Relaxed structures from a DFT study of these cases:
- HfCl4 adsorbed on aminated monoclinic HfO2(001), with 3.8 bridging NH2 and 3.8 bridging OH per nm²
- the reaction O-H* + HfCl4 → O-HfCl3* + HCl on aminated monoclinic HfO2(001), with 3.8 bridging NH2 and 3.8 bridging OH per nm²
- the reaction N-H* + HfCl4 → N-HfCl3* + HCl on aminated monoclinic HfO2(001), with 3.8 bridging NH2 and 3.8 bridging OH per nm²
- the reaction HfCl4 → HfCl3* + Cl* on aminated monoclinic HfO2(001), with 3.8 bridging NH2 and 3.8 bridging OH per nm²

They can include metastable forms and reference structures, such as a clean host or a free molecule. Learned potentials proposed many of the starting structures, and made any amorphous part.

A slab (Cl4H24Hf33N8O64), relaxed in r2SCAN+rVV10 with the first 40 atoms held:
133
Lattice="10.179 0 0 0 10.3684 0 0 0 30" pbc="T T F"
H 4.284 1.05 6.001
H 9.374 1.047 6
H 4.287 6.232 6
H 9.374 6.232 6.001
H 3.098 2.048 6.49
H 8.188 2.046 6.488
H 3.101 7.232 6.486
H 8.187 7.23 6.488
N 3.767 1.36 6.815
N 8.857 1.359 6.814
N 3.769 6.544 6.813
N 8.856 6.543 6.814
O 4.429 3.962 7.258
O 9.518 3.962 7.258
O 4.428 9.146 7.258
O 9.518 9.146 7.258
H 0.518 0.019 7.366
H 5.608 0.019 7.366
H 0.519 5.203 7.366
H 5.607 5.203 7.37
O 1.145 0.739 7.639
O 6.234 0.739 7.64
O 1.146 5.924 7.638
O 6.234 5.924 7.642
Hf 2.993 4.974 8.156
Hf 8.082 4.974 8.157
Hf 2.992 10.158 8.157
Hf 8.082 10.158 8.157
Hf 5.071 2.412 8.382
Hf 10.161 2.412 8.382
Hf 5.071 7.597 8.382
Hf 10.16 7.596 8.382
O 1.775 3.385 8.637
O 6.864 3.384 8.637
O 1.775 8.568 8.637
O 6.864 8.569 8.637
O 3.574 1.24 9.471
O 8.664 1.239 9.47
O 3.574 6.424 9.47
O 8.663 6.423 9.471
O 4.037 3.896 9.774
O 9.128 3.896 9.771
O 4.039 9.083 9.776
O 9.129 9.079 9.776
O 0.785 1.688 10.325
O 5.87 1.69 10.328
O 0.782 6.874 10.324
O 5.872 6.875 10.327
Hf 2.466 2.774 10.658
Hf 7.553 2.775 10.652
Hf 2.462 7.963 10.656
Hf 7.551 7.963 10.66
Hf 4.702 0.223 11.114
Hf 9.795 0.219 11.11
Hf 4.697 5.407 11.106
Hf 9.782 5.41 11.105
O 1.317 4.299 11.361
O 6.405 4.295 11.367
O 1.326 9.484 11.375
O 6.415 9.491 11.369
O 8.22 1.332 12.046
O 3.126 6.52 12.042
O 8.217 6.521 12.045
O 3.126 1.333 12.066
O 3.619 3.84 12.333
O 8.707 3.841 12.321
O 3.628 9.029 12.335
O 8.721 9.028 12.339
O 0.349 0.869 13.005
O 5.433 0.871 13.019
O 0.343 6.059 13.001
O 5.429 6.055 13.002
Hf 2.054 4.956 13.249
Hf 7.142 4.948 13.264
Hf 2.065 10.137 13.286
Hf 7.155 10.132 13.283
Hf 4.282 2.389 13.733
Hf 9.351 2.382 13.701
Hf 4.301 7.594 13.711
Hf 9.385 7.589 13.726
O 0.877 3.474 14.02
O 5.95 3.496 14.049
O 0.924 8.632 14.025
O 6.012 8.623 14.007
O 7.791 1.28 14.612
O 2.724 6.459 14.599
O 7.805 6.459 14.603
O 2.686 1.274 14.672
O 3.154 3.94 14.906
O 8.265 3.93 14.892
O 3.229 9.141 14.919
O 8.299 9.135 14.924
O 4.932 1.827 15.72
O 10.059 1.793 15.68
O 4.966 6.972 15.732
O 10.064 6.976 15.735
Hf 1.615 2.786 15.924
Hf 6.746 2.761 15.998
Hf 1.692 7.92 15.968
Hf 6.791 7.929 15.976
Hf 3.749 5.399 16.197
Hf 8.824 5.387 16.222
Hf 3.794 0.208 16.291
Hf 8.836 0.229 16.289
O 5.63 9.619 16.587
O 0.52 4.448 16.663
O 0.51 9.557 16.652
O 5.55 4.435 16.762
H 6.228 10.333 16.949
H 6.188 5.144 17.045
H 1.139 5.164 16.974
O 7.338 1.211 17.102
O 2.321 6.357 17.129
O 7.389 6.396 17.125
H 1.085 10.238 17.055
O 2.216 1.201 17.195
N 8.036 3.826 17.535
N 2.984 8.947 17.531
N 2.886 3.697 17.648
N 8.034 9.001 17.573
H 3.714 8.283 17.77
H 8.71 3.145 17.873
H 3.818 3.363 17.899
H 8.705 8.329 17.928
H 7.531 4.134 18.36
H 2.594 4.361 18.362
H 2.507 9.115 18.414
H 7.508 9.323 18.38
Cl 4.678 1.242 18.838
Cl 10.006 1.574 18.884
Hf 2.266 1.719 19.182
Cl 2.159 10.199 20.584
Cl 2.299 3.49 20.739

A slab (Cl4H24Hf33N8O64), relaxed in r2SCAN+rVV10 with the first 40 atoms held:
133
Lattice="10.179 0 0 0 10.3684 0 0 0 30" pbc="T T F"
H 4.284 1.05 6.001
H 9.374 1.047 6
H 4.287 6.232 6
H 9.374 6.232 6.001
H 3.098 2.048 6.49
H 8.188 2.046 6.488
H 3.101 7.232 6.486
H 8.187 7.23 6.488
N 3.767 1.36 6.815
N 8.857 1.359 6.814
N 3.769 6.544 6.813
N 8.856 6.543 6.814
O 4.429 3.962 7.258
O 9.518 3.962 7.258
O 4.428 9.146 7.258
O 9.518 9.146 7.258
H 0.518 0.019 7.366
H 5.608 0.019 7.366
H 0.519 5.203 7.366
H 5.607 5.203 7.37
O 1.145 0.739 7.639
O 6.234 0.739 7.64
O 1.146 5.924 7.638
O 6.234 5.924 7.642
Hf 2.993 4.974 8.156
Hf 8.082 4.974 8.157
Hf 2.992 10.158 8.157
Hf 8.082 10.158 8.157
Hf 5.071 2.412 8.382
Hf 10.161 2.412 8.382
Hf 5.071 7.597 8.382
Hf 10.16 7.596 8.382
O 1.775 3.385 8.637
O 6.864 3.384 8.637
O 1.775 8.568 8.637
O 6.864 8.569 8.637
O 3.574 1.24 9.471
O 8.664 1.239 9.47
O 3.574 6.424 9.47
O 8.663 6.423 9.471
O 4.039 3.896 9.776
O 9.129 3.898 9.776
O 4.038 9.081 9.771
O 9.127 9.079 9.774
O 0.783 1.69 10.325
O 5.872 1.69 10.324
O 0.781 6.874 10.327
O 5.874 6.873 10.326
Hf 2.462 2.779 10.66
Hf 7.551 2.779 10.656
Hf 2.464 7.959 10.652
Hf 7.555 7.958 10.659
Hf 4.692 0.226 11.105
Hf 9.787 0.223 11.106
Hf 4.706 5.403 11.11
Hf 9.791 5.406 11.115
O 1.325 4.306 11.369
O 6.416 4.3 11.375
O 1.315 9.478 11.367
O 6.406 9.483 11.361
O 3.128 1.337 12.045
O 8.216 1.336 12.041
O 3.131 6.516 12.046
O 8.215 6.518 12.067
O 3.631 3.844 12.339
O 8.718 3.845 12.335
O 3.617 9.026 12.322
O 8.709 9.024 12.333
O 0.34 0.871 13.001
O 5.432 0.874 13.001
O 0.344 6.055 13.018
O 5.438 6.053 13.006
Hf 7.144 10.14 13.249
Hf 2.066 4.947 13.283
Hf 7.155 4.953 13.287
Hf 2.053 10.132 13.264
Hf 4.295 2.404 13.726
Hf 9.39 2.41 13.712
Hf 4.262 7.567 13.702
Hf 9.371 7.573 13.733
O 0.922 3.439 14.007
O 6.014 3.447 14.024
O 0.861 8.68 14.049
O 5.966 8.658 14.021
O 2.715 1.274 14.603
O 7.814 1.274 14.599
O 2.702 6.463 14.612
O 7.775 6.458 14.673
O 3.209 3.95 14.924
O 8.318 3.956 14.919
O 3.176 9.114 14.892
O 8.244 9.123 14.905
O 4.975 1.791 15.734
O 10.055 1.788 15.732
O 4.969 6.978 15.681
O 10.021 7.011 15.72
Hf 6.705 7.97 15.925
Hf 1.702 2.744 15.976
Hf 6.781 2.734 15.968
Hf 1.657 7.944 15.998
Hf 3.734 0.202 16.222
Hf 8.838 0.214 16.198
Hf 3.746 5.413 16.289
Hf 8.883 5.391 16.292
O 0.54 4.434 16.588
O 5.599 4.372 16.65
O 5.609 9.632 16.663
O 0.462 9.619 16.761
H 1.137 5.147 16.951
H 1.099 10.328 17.045
H 6.229 10.348 16.975
O 2.3 1.211 17.126
O 7.409 1.172 17.129
H 6.175 5.053 17.053
O 2.248 6.395 17.102
O 7.305 6.383 17.197
N 8.073 3.762 17.531
N 2.946 9.009 17.536
N 2.945 3.817 17.573
N 7.977 8.883 17.642
H 8.803 3.097 17.77
H 3.616 3.143 17.925
H 3.621 8.328 17.873
H 8.905 8.541 17.897
H 7.596 3.93 18.414
H 2.42 4.137 18.381
H 2.441 9.316 18.36
H 7.682 9.539 18.362
Cl 9.766 6.425 18.841
Cl 4.915 6.751 18.886
Hf 7.352 6.894 19.185
Cl 7.246 5.007 20.586
Cl 7.382 8.668 20.737

A slab (Cl4H24Hf33N8O64), relaxed in r2SCAN+rVV10 with the first 40 atoms held:
133
Lattice="10.179 0 0 0 10.3684 0 0 0 30" pbc="T T F"
H 4.284 1.05 6.001
H 9.374 1.047 6
H 4.287 6.232 6
H 9.374 6.232 6.001
H 3.098 2.048 6.49
H 8.188 2.046 6.488
H 3.101 7.232 6.486
H 8.187 7.23 6.488
N 3.767 1.36 6.815
N 8.857 1.359 6.814
N 3.769 6.544 6.813
N 8.856 6.543 6.814
O 4.429 3.962 7.258
O 9.518 3.962 7.258
O 4.428 9.146 7.258
O 9.518 9.146 7.258
H 0.518 0.019 7.366
H 5.608 0.019 7.366
H 0.519 5.203 7.366
H 5.607 5.203 7.37
O 1.145 0.739 7.639
O 6.234 0.739 7.64
O 1.146 5.924 7.638
O 6.234 5.924 7.642
Hf 2.993 4.974 8.156
Hf 8.082 4.974 8.157
Hf 2.992 10.158 8.157
Hf 8.082 10.158 8.157
Hf 5.071 2.412 8.382
Hf 10.161 2.412 8.382
Hf 5.071 7.597 8.382
Hf 10.16 7.596 8.382
O 1.775 3.385 8.637
O 6.864 3.384 8.637
O 1.775 8.568 8.637
O 6.864 8.569 8.637
O 3.574 1.24 9.471
O 8.664 1.239 9.47
O 3.574 6.424 9.47
O 8.663 6.423 9.471
O 4.038 3.897 9.77
O 9.127 3.895 9.773
O 4.039 9.08 9.776
O 9.129 9.082 9.776
O 0.781 1.69 10.328
O 5.874 1.688 10.325
O 0.783 6.874 10.325
O 5.871 6.876 10.325
Hf 2.464 2.776 10.652
Hf 7.555 2.774 10.658
Hf 2.462 7.963 10.66
Hf 7.551 7.963 10.657
Hf 4.705 0.219 11.11
Hf 9.792 0.222 11.115
Hf 4.692 5.411 11.104
Hf 9.787 5.406 11.106
O 1.315 4.295 11.367
O 6.407 4.3 11.36
O 1.326 9.491 11.368
O 6.416 9.485 11.374
O 3.13 1.332 12.047
O 3.127 6.521 12.045
O 8.216 6.52 12.042
O 8.215 1.334 12.066
O 3.617 3.841 12.321
O 8.709 3.84 12.332
O 3.631 9.028 12.339
O 8.718 9.029 12.334
O 0.343 0.87 13.019
O 5.438 0.869 13.006
O 0.339 6.055 13.002
O 5.431 6.058 13.001
Hf 7.144 4.957 13.247
Hf 2.053 4.948 13.264
Hf 2.066 10.132 13.284
Hf 7.154 10.137 13.286
Hf 4.261 2.382 13.701
Hf 9.371 2.389 13.732
Hf 4.295 7.589 13.726
Hf 9.391 7.594 13.712
O 0.862 3.495 14.047
O 5.966 3.475 14.019
O 0.922 8.624 14.008
O 6.014 8.63 14.023
O 2.701 1.28 14.613
O 2.715 6.459 14.603
O 7.813 6.459 14.599
O 7.775 1.274 14.672
O 3.176 3.931 14.891
O 8.244 3.94 14.903
O 3.209 9.135 14.925
O 8.317 9.141 14.919
O 4.969 1.795 15.679
O 10.019 1.828 15.72
O 4.975 6.974 15.734
O 10.054 6.974 15.732
Hf 6.704 2.787 15.921
Hf 1.657 2.761 15.997
Hf 1.7 7.929 15.976
Hf 6.781 7.918 15.967
Hf 3.734 5.387 16.222
Hf 8.838 5.398 16.198
Hf 3.745 0.23 16.292
Hf 8.881 0.208 16.291
O 0.537 9.621 16.587
O 5.598 9.555 16.647
O 5.61 4.447 16.664
O 0.464 4.437 16.758
H 1.136 10.335 16.948
H 1.101 5.146 17.042
H 6.229 5.163 16.977
O 2.243 1.21 17.102
O 2.3 6.396 17.125
O 7.409 6.357 17.129
H 6.173 10.236 17.05
O 7.301 1.2 17.194
N 2.947 3.824 17.536
N 8.072 8.948 17.532
N 7.981 3.699 17.637
N 2.942 9.001 17.574
H 8.803 8.285 17.77
H 3.622 3.144 17.874
H 8.907 3.349 17.889
H 3.611 8.327 17.929
H 2.44 4.13 18.359
H 7.686 4.345 18.366
H 7.593 9.114 18.414
H 2.415 9.323 18.381
Cl 9.758 1.245 18.846
Cl 4.902 1.539 18.877
Hf 7.342 1.707 19.18
Cl 7.245 10.196 20.591
Cl 7.338 3.494 20.719

A slab (Cl4H24Hf33N8O64), relaxed in r2SCAN+rVV10 with the first 40 atoms held:
133
Lattice="10.179 0 0 0 10.3684 0 0 0 30" pbc="T T F"
H 4.284 1.05 6.001
H 9.374 1.047 6
H 4.287 6.232 6
H 9.374 6.232 6.001
H 3.098 2.048 6.49
H 8.188 2.046 6.488
H 3.101 7.232 6.486
H 8.187 7.23 6.488
N 3.767 1.36 6.815
N 8.857 1.359 6.814
N 3.769 6.544 6.813
N 8.856 6.543 6.814
O 4.429 3.962 7.258
O 9.518 3.962 7.258
O 4.428 9.146 7.258
O 9.518 9.146 7.258
H 0.518 0.019 7.366
H 5.608 0.019 7.366
H 0.519 5.203 7.366
H 5.607 5.203 7.37
O 1.145 0.739 7.639
O 6.234 0.739 7.64
O 1.146 5.924 7.638
O 6.234 5.924 7.642
Hf 2.993 4.974 8.156
Hf 8.082 4.974 8.157
Hf 2.992 10.158 8.157
Hf 8.082 10.158 8.157
Hf 5.071 2.412 8.382
Hf 10.161 2.412 8.382
Hf 5.071 7.597 8.382
Hf 10.16 7.596 8.382
O 1.775 3.385 8.637
O 6.864 3.384 8.637
O 1.775 8.568 8.637
O 6.864 8.569 8.637
O 3.574 1.24 9.471
O 8.664 1.239 9.47
O 3.574 6.424 9.47
O 8.663 6.423 9.471
O 4.038 3.897 9.771
O 9.127 3.895 9.774
O 4.039 9.08 9.776
O 9.129 9.082 9.776
O 0.782 1.69 10.327
O 5.875 1.688 10.325
O 0.783 6.874 10.325
O 5.871 6.876 10.325
Hf 2.464 2.776 10.652
Hf 7.555 2.774 10.658
Hf 2.462 7.963 10.66
Hf 7.551 7.963 10.657
Hf 4.705 0.219 11.11
Hf 9.792 0.222 11.115
Hf 4.692 5.411 11.104
Hf 9.787 5.407 11.106
O 1.315 4.294 11.367
O 6.407 4.3 11.36
O 1.325 9.49 11.369
O 6.416 9.485 11.374
O 3.131 1.332 12.046
O 3.127 6.521 12.045
O 8.216 6.52 12.042
O 8.215 1.333 12.066
O 3.617 3.842 12.321
O 8.709 3.84 12.333
O 3.631 9.028 12.34
O 8.718 9.029 12.335
O 0.343 0.87 13.019
O 5.439 0.869 13.006
O 0.34 6.055 13.001
O 5.432 6.058 13.001
Hf 7.144 4.957 13.248
Hf 2.053 4.949 13.264
Hf 2.066 10.132 13.284
Hf 7.155 10.137 13.286
Hf 4.261 2.383 13.701
Hf 9.371 2.389 13.732
Hf 4.295 7.589 13.727
Hf 9.391 7.594 13.712
O 0.86 3.497 14.049
O 5.966 3.474 14.019
O 0.922 8.624 14.008
O 6.015 8.63 14.024
O 2.701 1.28 14.613
O 2.715 6.459 14.603
O 7.813 6.459 14.599
O 7.775 1.274 14.672
O 3.176 3.931 14.892
O 8.243 3.94 14.904
O 3.209 9.135 14.925
O 8.319 9.14 14.919
O 4.968 1.795 15.679
O 10.02 1.827 15.72
O 4.975 6.975 15.734
O 10.055 6.972 15.731
Hf 6.704 2.786 15.922
Hf 1.656 2.761 15.998
Hf 1.702 7.929 15.976
Hf 6.781 7.919 15.968
Hf 3.734 5.387 16.222
Hf 8.838 5.399 16.197
Hf 3.746 0.23 16.292
Hf 8.883 0.206 16.291
O 0.539 9.618 16.589
O 5.598 9.557 16.647
O 5.609 4.447 16.663
O 0.461 4.436 16.762
H 1.098 5.144 17.045
H 6.229 5.163 16.975
H 6.175 10.238 17.05
H 1.136 10.332 16.952
O 2.245 1.212 17.103
O 2.3 6.396 17.125
O 7.41 6.357 17.129
O 7.303 1.199 17.194
N 2.946 3.826 17.535
N 8.07 8.949 17.532
N 7.976 3.696 17.644
N 2.945 9.001 17.574
H 8.796 8.282 17.775
H 3.621 3.145 17.873
H 8.906 3.357 17.896
H 3.617 8.329 17.927
H 2.441 4.134 18.359
H 7.684 4.355 18.362
H 7.592 9.124 18.413
H 2.42 9.32 18.382
Cl 9.762 1.243 18.842
Cl 4.909 1.558 18.877
Hf 7.348 1.714 19.181
Cl 7.247 10.199 20.588
Cl 7.364 3.49 20.732

A slab (Cl4H24Hf33N8O64), relaxed in r2SCAN+rVV10 with the first 40 atoms held:
133
Lattice="10.179 0 0 0 10.3684 0 0 0 30" pbc="T T F"
H 4.284 1.05 6.001
H 9.374 1.047 6
H 4.287 6.232 6
H 9.374 6.232 6.001
H 3.098 2.048 6.49
H 8.188 2.046 6.488
H 3.101 7.232 6.486
H 8.187 7.23 6.488
N 3.767 1.36 6.815
N 8.857 1.359 6.814
N 3.769 6.544 6.813
N 8.856 6.543 6.814
O 4.429 3.962 7.258
O 9.518 3.962 7.258
O 4.428 9.146 7.258
O 9.518 9.146 7.258
H 0.518 0.019 7.366
H 5.608 0.019 7.366
H 0.519 5.203 7.366
H 5.607 5.203 7.37
O 1.145 0.739 7.639
O 6.234 0.739 7.64
O 1.146 5.924 7.638
O 6.234 5.924 7.642
Hf 2.993 4.974 8.156
Hf 8.082 4.974 8.157
Hf 2.992 10.158 8.157
Hf 8.082 10.158 8.157
Hf 5.071 2.412 8.382
Hf 10.161 2.412 8.382
Hf 5.071 7.597 8.382
Hf 10.16 7.596 8.382
O 1.775 3.385 8.637
O 6.864 3.384 8.637
O 1.775 8.568 8.637
O 6.864 8.569 8.637
O 3.574 1.24 9.471
O 8.664 1.239 9.47
O 3.574 6.424 9.47
O 8.663 6.423 9.471
O 4.039 3.899 9.776
O 9.129 3.895 9.776
O 4.037 9.08 9.774
O 9.128 9.081 9.771
O 0.783 1.69 10.324
O 5.872 1.69 10.326
O 0.785 6.872 10.325
O 5.87 6.875 10.329
Hf 2.462 2.779 10.656
Hf 7.551 2.779 10.66
Hf 2.465 7.958 10.658
Hf 7.553 7.96 10.653
Hf 4.697 0.223 11.106
Hf 9.782 0.226 11.104
Hf 4.702 5.407 11.115
Hf 9.795 5.403 11.11
O 1.326 4.3 11.374
O 6.415 4.307 11.368
O 1.317 9.483 11.361
O 6.405 9.479 11.367
O 3.126 1.336 12.042
O 8.217 1.336 12.045
O 8.22 6.516 12.046
O 3.125 6.517 12.066
O 3.628 3.845 12.334
O 8.72 3.844 12.339
O 3.619 9.024 12.332
O 8.706 9.025 12.321
O 0.342 0.874 13.001
O 5.429 0.87 13.002
O 0.349 6.053 13.006
O 5.432 6.054 13.019
Hf 2.054 10.141 13.248
Hf 7.155 4.948 13.284
Hf 2.065 4.953 13.286
Hf 7.143 10.133 13.264
Hf 4.301 2.41 13.712
Hf 9.384 2.405 13.726
Hf 4.282 7.574 13.732
Hf 9.351 7.567 13.701
O 0.924 3.447 14.024
O 6.012 3.439 14.007
O 0.876 8.659 14.02
O 5.951 8.679 14.048
O 2.724 1.275 14.599
O 7.805 1.275 14.603
O 7.79 6.464 14.613
O 2.685 6.458 14.672
O 3.228 3.957 14.918
O 8.299 3.951 14.925
O 3.154 9.124 14.903
O 8.265 9.115 14.891
O 4.965 1.789 15.732
O 10.064 1.79 15.734
O 4.93 7.012 15.721
O 10.058 6.978 15.68
Hf 1.615 7.97 15.922
Hf 1.691 2.734 15.967
Hf 6.79 2.745 15.976
Hf 6.746 7.945 15.997
Hf 3.748 0.214 16.198
Hf 8.824 0.202 16.222
Hf 3.793 5.391 16.291
Hf 8.835 5.414 16.291
O 0.509 4.372 16.649
O 5.628 4.436 16.587
O 0.52 9.631 16.663
O 5.552 9.62 16.759
H 6.226 5.151 16.948
H 1.085 5.054 17.05
H 1.139 10.348 16.975
H 6.189 10.329 17.043
O 2.319 1.172 17.128
O 7.389 1.211 17.126
O 7.333 6.394 17.101
O 2.213 6.383 17.195
N 2.983 3.762 17.531
N 8.036 9.008 17.535
N 8.032 3.817 17.574
N 2.889 8.884 17.641
H 3.714 3.099 17.768
H 8.703 3.144 17.929
H 8.71 8.327 17.873
H 3.816 8.54 17.896
H 2.505 3.927 18.414
H 7.506 4.139 18.38
H 7.53 9.315 18.359
H 2.593 9.536 18.363
Cl 4.672 6.426 18.844
Cl 9.997 6.736 18.878
Hf 2.258 6.891 19.183
Cl 2.154 5.008 20.588
Cl 2.271 8.67 20.731

A slab (Cl4H24Hf33N8O64), relaxed in r2SCAN+rVV10 with the first 40 atoms held:
133
Lattice="10.179 0 0 0 10.3684 0 0 0 30" pbc="T T F"
H 4.284 1.05 6.001
H 9.374 1.047 6
H 4.287 6.232 6
H 9.374 6.232 6.001
H 3.098 2.048 6.49
H 8.188 2.046 6.488
H 3.101 7.232 6.486
H 8.187 7.23 6.488
N 3.767 1.36 6.815
N 8.857 1.359 6.814
N 3.769 6.544 6.813
N 8.856 6.543 6.814
O 4.429 3.962 7.258
O 9.518 3.962 7.258
O 4.428 9.146 7.258
O 9.518 9.146 7.258
H 0.518 0.019 7.366
H 5.608 0.019 7.366
H 0.519 5.203 7.366
H 5.607 5.203 7.37
O 1.145 0.739 7.639
O 6.234 0.739 7.64
O 1.146 5.924 7.638
O 6.234 5.924 7.642
Hf 2.993 4.974 8.156
Hf 8.082 4.974 8.157
Hf 2.992 10.158 8.157
Hf 8.082 10.158 8.157
Hf 5.071 2.412 8.382
Hf 10.161 2.412 8.382
Hf 5.071 7.597 8.382
Hf 10.16 7.596 8.382
O 1.775 3.385 8.637
O 6.864 3.384 8.637
O 1.775 8.568 8.637
O 6.864 8.569 8.637
O 3.574 1.24 9.471
O 8.664 1.239 9.47
O 3.574 6.424 9.47
O 8.663 6.423 9.471
O 4.038 3.897 9.771
O 9.127 3.895 9.774
O 4.039 9.08 9.776
O 9.129 9.082 9.776
O 0.781 1.69 10.328
O 5.875 1.688 10.325
O 0.783 6.874 10.325
O 5.871 6.876 10.325
Hf 2.464 2.776 10.652
Hf 7.555 2.774 10.658
Hf 2.462 7.963 10.66
Hf 7.551 7.963 10.657
Hf 4.705 0.219 11.11
Hf 9.791 0.222 11.115
Hf 4.692 5.411 11.104
Hf 9.787 5.407 11.107
O 1.315 4.295 11.367
O 6.406 4.299 11.361
O 1.325 9.491 11.368
O 6.416 9.485 11.375
O 3.131 1.332 12.046
O 3.127 6.521 12.045
O 8.216 6.52 12.042
O 8.215 1.333 12.066
O 3.617 3.841 12.321
O 8.708 3.84 12.333
O 3.631 9.028 12.339
O 8.718 9.03 12.335
O 0.343 0.87 13.019
O 5.439 0.87 13.006
O 0.34 6.055 13.002
O 5.432 6.058 13.001
Hf 7.144 4.956 13.249
Hf 2.053 4.948 13.264
Hf 2.065 10.131 13.283
Hf 7.155 10.137 13.286
Hf 4.262 2.383 13.702
Hf 9.371 2.39 13.732
Hf 4.295 7.589 13.726
Hf 9.39 7.594 13.712
O 0.861 3.495 14.048
O 5.966 3.474 14.021
O 0.922 8.623 14.007
O 6.014 8.631 14.024
O 2.701 1.28 14.612
O 2.715 6.459 14.603
O 7.813 6.459 14.599
O 7.775 1.274 14.672
O 3.176 3.93 14.892
O 8.244 3.94 14.904
O 3.209 9.135 14.924
O 8.318 9.141 14.919
O 4.969 1.794 15.681
O 10.02 1.828 15.72
O 4.974 6.975 15.734
O 10.055 6.974 15.733
Hf 6.704 2.786 15.924
Hf 1.657 2.761 15.997
Hf 1.701 7.929 15.977
Hf 6.78 7.919 15.968
Hf 3.734 5.387 16.222
Hf 8.837 5.399 16.198
Hf 3.746 0.229 16.29
Hf 8.882 0.207 16.291
O 0.539 9.619 16.587
O 5.599 9.557 16.65
O 5.609 4.448 16.663
O 0.462 4.436 16.759
H 1.137 10.334 16.949
H 1.099 5.144 17.044
H 6.229 5.164 16.975
O 2.246 1.211 17.102
O 2.3 6.397 17.126
O 7.409 6.358 17.129
H 6.175 10.238 17.051
O 7.304 1.199 17.196
N 2.947 3.825 17.535
N 8.073 8.947 17.531
N 7.979 3.7 17.64
N 2.944 9.002 17.574
H 8.802 8.282 17.769
H 3.622 3.144 17.872
H 8.906 3.354 17.893
H 3.614 8.328 17.927
H 2.441 4.13 18.36
H 7.684 4.352 18.364
H 7.595 9.115 18.413
H 2.419 9.325 18.381
Cl 9.764 1.243 18.843
Cl 4.911 1.561 18.882
Hf 7.35 1.709 19.184
Cl 7.244 10.192 20.587
Cl 7.371 3.486 20.732

A slab (Cl3H23Hf33N8O64), relaxed in r2SCAN+rVV10 with the first 40 atoms held:
131
Lattice="10.179 0 0 0 10.3684 0 0 0 30" pbc="T T F"
H 9.373 1.047 6
H 4.284 1.05 6.001
H 4.287 6.232 6
H 9.374 6.232 6.001
H 3.098 2.048 6.49
H 8.188 2.046 6.488
H 3.101 7.231 6.486
H 8.187 7.23 6.488
N 3.767 1.36 6.815
N 8.857 1.359 6.814
N 3.769 6.543 6.813
N 8.856 6.543 6.814
O 4.429 3.962 7.258
O 9.518 3.962 7.258
O 4.428 9.146 7.258
O 9.518 9.146 7.258
H 0.518 0.019 7.366
H 5.608 0.019 7.365
H 0.519 5.203 7.365
H 5.607 5.203 7.37
O 1.145 0.739 7.639
O 6.234 0.739 7.64
O 1.146 5.925 7.638
O 6.234 5.923 7.642
Hf 2.993 4.974 8.156
Hf 8.082 4.974 8.157
Hf 2.992 10.159 8.157
Hf 8.082 10.158 8.157
Hf 5.071 2.413 8.383
Hf 10.161 2.412 8.382
Hf 5.071 7.597 8.383
Hf 10.16 7.596 8.383
O 1.775 3.385 8.637
O 6.864 3.384 8.637
O 1.775 8.568 8.637
O 6.864 8.569 8.637
O 3.574 1.24 9.471
O 8.664 1.239 9.47
O 3.574 6.424 9.47
O 8.663 6.423 9.471
O 4.037 3.898 9.788
O 9.13 3.896 9.774
O 4.036 9.081 9.774
O 9.129 9.077 9.77
O 0.788 1.686 10.318
O 5.869 1.697 10.327
O 0.788 6.868 10.317
O 5.867 6.88 10.337
Hf 2.462 2.777 10.662
Hf 7.545 2.789 10.655
Hf 2.465 7.957 10.653
Hf 7.556 7.959 10.657
Hf 4.695 0.226 11.105
Hf 9.788 0.222 11.101
Hf 4.706 5.406 11.125
Hf 9.793 5.408 11.105
O 1.329 4.302 11.374
O 6.419 4.317 11.369
O 1.313 9.471 11.369
O 6.412 9.488 11.356
O 3.133 1.341 12.043
O 8.212 1.338 12.039
O 8.227 6.517 12.047
O 3.128 6.522 12.062
O 8.711 3.85 12.329
O 3.619 9.028 12.33
O 8.717 9.024 12.327
O 3.627 3.853 12.376
O 0.347 0.886 12.983
O 5.425 0.858 13.005
O 5.429 6.046 13.04
O 0.367 6.072 12.99
Hf 2.057 4.956 13.283
Hf 7.169 4.967 13.299
Hf 2.054 10.134 13.264
Hf 7.139 10.117 13.259
Hf 4.315 2.394 13.736
Hf 9.331 2.384 13.682
Hf 4.272 7.591 13.72
Hf 9.387 7.573 13.724
O 6.029 3.443 13.997
O 0.867 3.471 14.003
O 5.98 8.631 14.011
O 0.886 8.683 14.071
O 2.707 1.258 14.598
O 7.784 1.261 14.595
O 2.704 6.452 14.647
O 7.844 6.462 14.62
O 8.34 3.949 14.946
O 3.189 9.127 14.917
O 8.27 9.107 14.888
O 3.169 3.911 14.997
O 10.041 1.723 15.658
O 5.002 1.812 15.713
O 4.931 7.015 15.743
O 10.115 6.966 15.714
Hf 1.537 2.74 15.9
Hf 6.813 2.767 15.981
Hf 6.761 7.925 15.963
Hf 1.693 7.966 15.993
Hf 8.8 0.174 16.226
Hf 3.741 0.276 16.232
Hf 3.828 5.383 16.221
Hf 8.929 5.394 16.362
O 5.682 4.486 16.54
O 5.58 9.64 16.647
O 0.511 9.632 16.715
O 0.672 4.321 16.836
H 6.319 5.227 16.838
H 6.202 10.34 16.971
O 7.41 1.214 17.127
O 7.316 6.344 17.057
O 2.453 1.486 17.155
O 2.38 6.423 17.217
H 1.075 10.293 17.156
N 8.012 8.97 17.532
N 8.054 3.794 17.594
N 2.94 9.074 17.569
H 3.396 3.099 17.936
H 8.686 8.297 17.884
H 3.654 8.424 17.884
H 8.7 3.123 17.998
N 3.384 4.116 18.021
H 7.491 9.287 18.342
H 7.531 4.164 18.381
H 2.434 9.328 18.412
Hf 1.537 5.089 18.627
H 4.084 4.333 18.729
Cl 9.676 6.456 18.812
Cl 0.712 3.158 19.783
Cl 2.686 6.226 20.39
